Simulation summary

Crystal & Space group & Case & measured & Theory & Remark & Result \\
\hline
CuHf4Ir3 & #139 & - & - & r2SCAN & - & a 4.641 Å; cell length c 12.94 Å \\
Pd2Cu3 & C2/m & - & - & r2SCAN & - & a 8.219 Å; b 3.752 Å; cell length c 5.825 Å \\
MgMn2O8 & - & W at the Mn position in a sheet, 1 out of 6 & - & r2SCAN & - & a 5.564 Å; thickness t measured between outermost atomic centres 6.817 Å; ⟨d_NN⟩ (dopant site, 4-fold coordination) 1.776 Å; relative variation of the area per atom 1.880 % \\
IrRu2Sc3 & #123 & - & - & r2SCAN & - & a 3.200 Å; cell length c 9.620 Å \\
AlB2GaP4 & #8 & - & - & r2SCAN & - & a 11.61 Å; b 3.498 Å; cell length c 6.250 Å; mass per unit volume 3.210 g/cc; average nearest-neighbor distance ⟨d_NN⟩ 2.078 Å; ∠(a, c) of the conventional cell 99.03 ° \\
RuPdAs & F-43m & Ge substituting for As, 1 in 16 & - & r2SCAN & - & a 5.746 Å; ⟨d_NN⟩ (dopant site, 8-fold coordination) 2.496 Å; relative variation of the volume per atom -0.010 % \\
VRh6Ga & P4/mmm & - & - & r2SCAN & - & a 3.794 Å; cell length c 7.567 Å \\
AuPd8Zn2 & #12 & - & - & r2SCAN & - & a 13.82 Å; b 3.956 Å; cell length c 6.290 Å; mass per unit volume 11.99 g/cc; average nearest-neighbor distance ⟨d_NN⟩ 2.644 Å; ∠(a, c) of the conventional cell 108.3 ° \\
delafossite CuLaO2 & - & Cd at the Cu position, 12.5% Cd doping & - & r2SCAN & - & a 3.844 Å; cell length c 17.23 Å; ⟨d_NN⟩ (dopant site, 2-fold coordination) 2.131 Å; relative variation of the volume per atom 1.559 % \\
Ru4ScZr3 & #166 & Nb at the Sc position, 1 out of 4 & - & r2SCAN & - & a 4.585 Å; cell length c 22.47 Å; ⟨d_NN⟩ (dopant site, 8-fold coordination) 2.760 Å; relative variation of the volume per atom -0.163 % \\
BiIn2Mg & #123 & Cd at the In position, 1 out of 16 & - & r2SCAN & - & a 4.408 Å; cell length c 5.489 Å; ⟨d_NN⟩ (dopant site, 12-fold coordination) 3.334 Å; relative variation of the volume per atom -0.414 % \\
Ge7Si5Sn2 & #119 & In at the Sn position, 1 out of 4 & - & r2SCAN & - & a 3.997 Å; cell length c 40.70 Å; ⟨d_NN⟩ (dopant site, 4-fold coordination) 2.611 Å; relative variation of the volume per atom -0.087 % \\
B4FeTa & #191 & - & - & PBEsol & - & a 3.085 Å; cell length c 5.790 Å \\
CdS2Zn & - & slab model of the (110) surface, approximately 10 Å in thickness, {21-30}-oriented with respect to the parent hexagonal axes & - & PBEsol & - & a 6.456 Å; b 10.45 Å; average nearest-neighbor distance ⟨d_NN⟩ 2.321 Å; thickness t measured between outermost atomic centres 10.43 Å \\
Hf3Se & #63 & Sn at the Hf position (15-fold site), 1 out of 18 & - & r2SCAN & - & a 3.416 Å; b 10.74 Å; ⟨d_NN⟩ (dopant site, 15-fold coordination) 3.294 Å; relative variation of the volume per atom 0.971 % \\
Cu4MnTe4 & I-42m & - & - & PBEsol & - & a 5.833 Å; cell length c 11.82 Å; mass per unit volume 6.765 g/cc; average nearest-neighbor distance ⟨d_NN⟩ 2.532 Å; shortest interatomic distance d_min 2.509 Å \\
C7Nb2Ta4Ti & #8 & - & - & r2SCAN & - & a 10.45 Å; b 3.147 Å; cell length c 9.437 Å \\
Co5Te6 & R-3 & - & - & r2SCAN & - & a 6.661 Å; cell length c 16.10 Å; mass per unit volume 8.539 g/cc; average nearest-neighbor distance ⟨d_NN⟩ 2.559 Å; shortest interatomic distance d_min 2.549 Å \\
AgGaSe2 & #115 & Al at the Ga position, 1 out of 8 & - & r2SCAN & - & a 3.952 Å; cell length c 6.347 Å; ⟨d_NN⟩ (dopant site, 4-fold coordination) 2.414 Å; relative variation of the volume per atom -0.076 % \\
Ga2O4Sn & #40 & N at the O position (site 1 of 3), 1 out of 24 & - & r2SCAN & - & a 8.402 Å; b 9.575 Å; cell length c 5.158 Å; ⟨d_NN⟩ (dopant site, 2-fold coordination) 1.910 Å; relative variation of the volume per atom -0.619 % \\
Pd3Sn4 & #12 & - & - & r2SCAN & doubtful: two programs disagree under PBEsol & a 7.410 Å \\
AlBa2 & #189 & - & - & r2SCAN & - & a 8.971 Å; cell length c 5.657 Å; mass per unit volume 3.812 g/cc; average nearest-neighbor distance ⟨d_NN⟩ 3.522 Å; shortest interatomic distance d_min 3.386 Å \\
Mg3Nb6O11 & #164 & Al at the Mg position (6-fold site), 1 out of 6 & - & r2SCAN & - & a 6.043 Å; cell length c 7.429 Å; ⟨d_NN⟩ (dopant site, 6-fold coordination) 1.940 Å; relative variation of the volume per atom -0.707 % \\
1T-PtSe2 & #164 & - & a = 3.724, c = 5.062 Å (trigonal, C6) & r2SCAN+D3(BJ) & - & a 3.730 Å; cell length c 5.234 Å \\
AlGa4In2Sb7 & #44 & - & - & r2SCAN & - & a 4.427 Å; b 31.02 Å; cell length c 6.253 Å \\
AgInTe2 & #122 & - & a = 6.43, c = 12.59 Å (chalcopyrite) & HSE06 & - & a 6.533 Å; cell length c 12.83 Å \\
Si2Ti & #153 & Bi at the Si position, 1 out of 18 & - & r2SCAN & - & a 4.771 Å; cell length c 6.624 Å; ⟨d_NN⟩ (dopant site, 10-fold coordination) 2.802 Å; relative variation of the volume per atom 3.828 % \\
La2Ni2O5 & #84 & - & - & HSE06 & - & a 6.614 Å; cell length c 5.375 Å; mass per unit volume 6.713 g/cc; average nearest-neighbor distance ⟨d_NN⟩ 2.047 Å; shortest interatomic distance d_min 1.897 Å \\
Pt2RhZn4 & #139 & Al at the Zn position, 12.5% Al doping & - & r2SCAN & - & a 5.775 Å; cell length c 6.399 Å; ⟨d_NN⟩ (dopant site, 12-fold coordination) 2.779 Å; relative variation of the volume per atom 0.104 % \\
K3NaZn2Sn2 & Pm & Cs substituting for K (site 3 of 3), 1 in 12 & - & r2SCAN & - & a 6.470 Å; b 6.094 Å; cell length c 7.105 Å; ⟨d_NN⟩ (dopant site, 14-fold coordination) 3.899 Å; relative variation of the volume per atom 1.472 % \\
Ga3Mn & #69 & - & - & r2SCAN & - & a 5.446 Å; b 5.411 Å; cell length c 8.373 Å; mass per unit volume 7.110 g/cc; average nearest-neighbor distance ⟨d_NN⟩ 2.705 Å; mean separation ⟨d⟩ between gallium and its 12 closest neighbors 2.798 Å \\
PdSnU & #194 & - & a = 4.608, c = 7.31 Å (CaIn2 type, X-ray diffraction) & PBEsol & - & a 4.914 Å; cell length c 5.670 Å; mass per unit volume 12.97 g/cc; average nearest-neighbor distance ⟨d_NN⟩ 2.835 Å; shortest interatomic distance d_min 2.835 Å \\